{"compound": "NaGdCl4", "space_group": "P-1", "method": "r2SCAN+rVV10", "compression modulus [GPa]": 25}
{"compound": "hexagonal SmCuIn", "space_group": "P6̄2m, hexagonal", "method": "DFT-r2SCAN", "compression modulus [GPa]": 79}
{"compound": "trigonal LaScNpO₆", "space_group": "P3̄1c, trigonal", "method": "DFT-r2SCAN", "compression modulus [GPa]": 124}
{"compound": "monoclinic Fe₆O₇F₅", "space_group": "Pm, monoclinic", "method": "r2SCAN+U", "compression modulus [GPa]": 137}
{"compound": "LaAu3Zn2", "space_group": "Cmcm", "method": "DFT-r2SCAN", "compression modulus [GPa]": 85}
{"compound": "tetragonal ScTi₂Pd₉", "space_group": "P4/mmm, tetragonal", "method": "DFT-r2SCAN", "compression modulus [GPa]": 184}
{"compound": "tetragonal Ca₅InGa₂", "space_group": "I4/mcm, tetragonal", "method": "DFT-r2SCAN", "compression modulus [GPa]": 32}
{"compound": "orthorhombic CsAgUTe₃", "space_group": "Cmcm, orthorhombic", "method": "r2SCAN+rVV10", "compression modulus [GPa]": 25}
{"compound": "tetragonal Sr₂Pt₃ZnSi₄", "space_group": "P4̄m2, tetragonal", "method": "DFT-r2SCAN", "compression modulus [GPa]": 117}
{"compound": "orthorhombic Sr₂Pt₂ZnAl", "space_group": "Ibam, orthorhombic", "method": "DFT-r2SCAN", "compression modulus [GPa]": 58}
{"compound": "AgTaS3", "space_group": "Cmcm", "method": "DFT-r2SCAN", "compression modulus [GPa]": 93}
{"compound": "SrCuN", "space_group": "Pnma", "method": "DFT-r2SCAN", "compression modulus [GPa]": 74}
{"compound": "triclinic HgGa₂Se₃S", "space_group": "P1, triclinic", "method": "r2SCAN+rVV10", "compression modulus [GPa]": 42}
{"compound": "orthorhombic Sn₃B₃O₇F", "space_group": "Pna2₁, orthorhombic", "method": "DFT-r2SCAN", "compression modulus [GPa]": 27}
{"compound": "hexagonal Sc₂CrAl₃", "space_group": "P6₃/mmc, hexagonal", "method": "DFT-r2SCAN", "compression modulus [GPa]": 94}
{"compound": "orthorhombic CrMnB", "space_group": "Fddd, orthorhombic", "method": "DFT-r2SCAN", "compression modulus [GPa]": 212}
{"compound": "Ba2AgSbO6", "space_group": "I4/m", "method": "DFT-r2SCAN", "compression modulus [GPa]": 113}
{"compound": "monoclinic CrMo₂Se₄S₂", "space_group": "Pc, monoclinic", "method": "r2SCAN+rVV10", "compression modulus [GPa]": 49}
{"compound": "triclinic Cs₃Mn₃V₄O₁₆", "space_group": "P1̄, triclinic", "method": "r2SCAN+U", "compression modulus [GPa]": 38}
{"compound": "CuGeF6", "space_group": "P-1", "method": "DFT-r2SCAN", "compression modulus [GPa]": 37}
{"compound": "orthorhombic TlAgSe", "space_group": "Pnma, orthorhombic", "method": "DFT-r2SCAN", "compression modulus [GPa]": 45}
{"compound": "triclinic ScTi₃S₆", "space_group": "P1̄, triclinic", "method": "DFT-r2SCAN", "compression modulus [GPa]": 66}
{"compound": "monoclinic La₄PdO₇", "space_group": "C2/m, monoclinic", "method": "DFT-r2SCAN", "compression modulus [GPa]": 127}
{"compound": "tetragonal Y₃Si₂", "space_group": "P4/mbm, tetragonal", "method": "DFT-r2SCAN", "compression modulus [GPa]": 79}
{"compound": "LaYNi2Ga2", "space_group": "P-3m1", "method": "DFT-r2SCAN", "compression modulus [GPa]": 84}
{"compound": "cubic NbCoRuAl", "space_group": "F4̄3m, cubic", "method": "DFT-r2SCAN", "compression modulus [GPa]": 215}
{"compound": "tetragonal ZrCrPt₆", "space_group": "P4/mmm, tetragonal", "method": "DFT-r2SCAN", "compression modulus [GPa]": 235}
{"compound": "SrB2Se6", "space_group": "Cmc21", "method": "r2SCAN+rVV10", "compression modulus [GPa]": 28}
{"compound": "CuBe", "space_group": "Pm-3m", "method": "DFT-r2SCAN", "compression modulus [GPa]": 156}
{"compound": "SrTiF6", "space_group": "R-3m", "method": "DFT-r2SCAN", "compression modulus [GPa]": 68}
{"compound": "TiMo7", "space_group": "P4/mmm", "method": "DFT-r2SCAN", "compression modulus [GPa]": 252}
{"compound": "tetragonal LaRuAl₄Ge₂", "space_group": "P4/mmm, tetragonal", "method": "DFT-r2SCAN", "compression modulus [GPa]": 98}